Simulation summary

Cl substituting for Al at the Σ5 (210)[001] symmetric tilt grain boundary in L1_2-Al₃Sc, areal solute density 1/1.12 nm⁻²; RPBE (remark: not checked against measurements); impurity segregation energy at the most favourable site with respect to a substitutional lattice site in bulk Al₃Sc (negative = exothermic) -1.27 eV